Formula	Space group	Functional	Formation energy from the elements [eV/atom]
BrOP	P4/nmm	RPA@r²SCAN	-0.43